Simulation summary

Q: What does GGA-PBEsol give for MnTiVSe4 in No. 8 (UUDD spin arrangement)?
A: The calculated band gap is 0.00 eV.